Within PBEsol ΔSCF on r²SCAN geometries, the (H(i)–H(i)) defect complex in indium phosphide (InP) (charge 0, atom: P with 4 In at 2.55 to 2.58 Å, 3.0 Å from the defect) (remark: such values missed their lab check, which had only other elements; one k-point can split like atoms by about 0.3 eV) is found to have a P 2p binding energy shift with respect to the pristine bulk of -0.04 eV.
atomic H adsorbed on Ni/Si-terminated NiSi(111) precovered with 2.6 H per nm² (1.54 nm² of surface per periodic cell) was studied in RPBE//rev-vdW-DF2 (remark: the same calculation in rev-vdW-DF2 missed its lab check on clean surfaces; the layer rearranges into a higher form than its reference, and a lower one may exist; the clean surface's cell may differ in width), where its ΔE_ads relative to the clean surface (positive = weaker adsorption) equals 0.44 eV.
Within r²SCAN on r²SCAN+rVV10 geometries, a surface Si atom (bonded to 2 O and C, and to I of the adsorbate; 1.8 Å below the adsorbate-free surface's top heavy atom) beside reacted HfI4 (split into HfI3 (on O) and I (on Si)) on amorphous SiO2 with 4.1 Si-CH3 per nm² (coverage 0.69 per nm²) (remark: one small patch, and a learned potential made the glass; other products may be lower) is found to have a ground-state partial charge on Si from Bader analysis of 2.89 e and a Bader charge on core-ionised Si, counting the hole's positive charge of 2.28 e.
Sn(NMe2)4 adsorbed on fluorinated wurtzite ZnO(10-10), with 11.9 F per nm² (undissociated, 0.75 molecules/nm²) was studied in rev-vdW-DF2//r²SCAN+rVV10 (remark: not checked against measurements; the surface is metastable, as it has a lower form; a bond of the surface opens), where its ΔE_ads (negative means binding) equals -2.31 eV.
Within PBEsol ΔSCF on r²SCAN+rVV10 geometries, a surface Ru atom (bonded to H and 9 Ru; level with the adsorbate-free surface's top heavy atom; one of 4 alike) beside reacted H2Se (split into Se (on Ru) and 2 × H (on Ru)) on clean Ru(0001) (coverage 0.99 × 10¹⁴ cm⁻²) (remark: its lab check passed, but had no case like this; other products may be lower) is found to have an E_B(Ru 3d5/2) (E_F = 0, calibrated to one experimental line) of 279.70 eV and a XPS chemical shift of Ru 3d5/2 from the substrate component of -0.29 eV.
a short-circuited Al(111)/Hf0.5Zr0.5O2(111)/Al(111) capacitor with the film in the ferroelectric Pca2_1 phase (6 cation planes thick, ordered alloy, fcc Al strained to fit the film, abrupt single-domain model, polarization counted from cubic fluorite, at the interface that the polarization points away from) was studied in r²SCAN+rVV10 (remark: not checked against measurements), where its number of contacts from film Zr to electrode Al, normalized by interface area equals 8.8 per nm², its minimum d(Zr–Al) across the interface (film Zr, electrode Al) equals 3.38 Å and its avg. contact length, film Zr to electrode Al equals 3.39 Å.
Within r²SCAN+rVV10, I-covered Cu(100) at a coverage of 1.0 I atoms/nm², starting from the clean surface (simulation cell with a 1.01 nm² cross-section parallel to the surface) (remark: from a provisional projection) is found to have a baseline mean ICOHP per surviving Cu–Cu back bond, prior to modification, surface Cu that goes on to bond 1 added I of -0.91 eV and a mean ICOHP of remaining copper–copper back bonds after the modification at surface Cu attached to 1 added I of -0.86 eV.
Within RPBE + transition-state theory with a kT/h prefactor, a threefold-coordinated Ge atom with one dangling bond and three Ge neighbours, near the interface between GeO2 and Ge(001) (0.9 Å into the Ge from interface 1, total charge 0, reaction: Ge-H + H2O → Ge-OH + H2) (remark: one path at one site in one model; not checked against measurements) is found to have a log10 of the forward rate constant (s⁻¹) from the ZPE-corrected barrier at 125 °C of -7.4 and a log10 of the forward rate constant (s⁻¹) from the ZPE-corrected barrier at 400 °C of 1.2.
A Ga atom (neighbours O at 1.87, 1.88, 1.98 and 2.04 Å; nearest metal Ga at 2.80 Å; 1.64 Å from the defect) at an O vacancy (charge +1; the missing O was bonded to 1 Ga and 2 Zn; nearest metals Ga at 1.6 Å, Zn at 1.9 Å, Zn at 1.9 Å, Zn at 3.4 Å and Zn at 3.5 Å) in amorphous Ga-Zn-O with Ga:Zn = 1:1 was studied in LAK on r²SCAN geometries (remark: a learned potential made the glass; this form is never the stable one in HSE06), where its s-like net spin within the atom's PAW radius equals 0.032 electrons, its atomic p spin population (PAW sphere) equals 0.030 electrons and its d-projected spin population within the atomic PAW sphere equals 0.010 electrons.
The (P(C)–C(i)) defect complex in 4H-SiC (polytype 4H, defect charge -1, C position with 4-fold Si coordination at 1.88-1.90 Å) was studied in r2SCAN (remark: such values missed their lab check), where its C 1s XPS binding energy shift from the pristine host (initial-state approximation, one atom 1.4 Å away from the defect center) equals -1.99 eV, its C 1s XPS binding energy shift from the pristine host (initial-state approximation, one atom 2.0 Å away from the defect center) equals -1.17 eV, its initial-state ΔE_B(C 1s), defective minus perfect crystal, for a single atom 2.6 Å from the defect centre (lower signed value of 2 site types there) equals -1.02 eV, its C 1s BE(defective) − BE(pristine), initial state only, single atom, higher-valued of 2 kinds of site at 2.6 Å from the defect centre equals -0.94 eV, its C 1s XPS binding energy shift from the pristine host (initial-state approximation, one atom 3.5 Å away from the defect center) equals -0.34 eV and its C 1s XPS binding energy shift from the pristine host (initial-state approximation, one atom 3.7 Å away from the defect center) equals -0.71 eV.
An O atom (bonded to 1 In, 1 Ga and 2 Zn; 2.72 Å from the defect) at an O vacancy (charge 0; the missing O was bonded to 1 In and 3 Zn; nearest metals In at 1.6 Å, Zn at 1.8 Å, Zn at 2.2 Å, Zn at 2.6 Å and In at 3.2 Å) in InGaZnO4 in the amorphous phase was studied in LAK on r²SCAN geometries (remark: such values missed their lab check; a learned potential made the glass), where its NQCC C_Q for ¹⁷O equals 1.68 MHz.
interstitial H in amorphous Ga-Zn oxide (Ga:Zn = 1:5) (mean over sites) was studied in HSE06 (relaxed in HSE06) + transition-state theory with r²SCAN prefactors (remark: a learned potential made the glass; not checked against measurements; a larger cell would probably lower r2SCAN's barrier at most sites), where its common logarithm of the jump frequency in s⁻¹, lowest-barrier step from H on a metal to a hydroxyl group, charge -1, 100 °C equals 0.1, its common logarithm of the jump frequency in s⁻¹, lowest-barrier step from H on a metal to a hydroxyl group, charge -1, 250 °C equals 3.8 and its common logarithm of the jump frequency in s⁻¹, lowest-barrier step from H on a metal to a hydroxyl group, charge -1, 400 °C equals 5.9.
The band of the wag of SiH2 bonded to two Si (mixed with the bend of SiH bonded to Cl and two Si; one mode per cell) at the reacting site before the step Cl* + H* → HCl(g) (with both atoms from the first of two neighbouring top atoms that aren't dimerised (SiH-Cl and SiH-H); each site atom also has an outer H) on Si(001)-2×1 with adsorbed H on all spectator sites (cell covering 2.4 square nanometres) was studied in PBEsol, where its harmonic wavenumber equals 617 cm^-1.
a parallel bilayer of GaS on H-MoTe2 sliding from AbA BccB to AbA CaaC stacking (anion positions in capital letters, lowest plane first, strained to remove the lattice mismatch) was studied in optB86b-vdW (remark: not checked against measurements), where its a-axis lattice constant equals 3.555 Å, its change in electrostatic potential difference across the slab (vacuum above minus vacuum below) equals 62.1 mV and its switchable out-of-plane polarization P_2D (half the absolute change in dipole per area) equals 0.275 pC/m.
Within r²SCAN + spin-orbit coupling + Boltzmann transport with a constant mean free path, strontium platinum silicide (SrPtSi) (P2_13) (r2SCAN-optimized geometry) (remark: the same calculation in r2SCAN missed its lab check) is found to have an ordinary R_H (295 K, B → 0) of 10.9 ×10⁻¹⁰ m³/C.
Within r²SCAN+rVV10 on rescaled rev-vdW-DF2 geometries, Ru in place of one Mo atom 4.1 Å below the Si-terminated Mo3Si(110) surface (remark: the same calculation in rev-vdW-DF2 missed its lab check on pure metals) is found to have a substitutional energy of Ru at the Mo site (μ_Ru and μ_Mo from the pure solids) of 0.47 eV.